1. subsurface interstitial C under the Al-terminated θ-CuAl2(001) surface, 1.4 C atoms/nm², most stable site 2.15 to 5 Å deep: rev-vdW-DF2 vibrational frequency of C in the fixed host (lowest of three modes) 355 cm⁻¹, vibrational frequency of C in the fixed host (middle of three modes) 463 cm⁻¹, vibrational frequency of C in the fixed host (highest of three modes) 642 cm⁻¹
2. the transition state for diffusion of C into the Al-terminated Al3Ti(110) surface, 1.4 C atoms/nm², between its most stable site up to 2.15 Å deep and that 2.15 to 5 Å deep: rev-vdW-DF2 (remark: a whole plane shifted sideways, so it may depend on the slab's size) vibrational frequency of C in the fixed host (lower of two modes across the path) 346 cm⁻¹, vibrational frequency of C in the fixed host (higher of two modes across the path) 797 cm⁻¹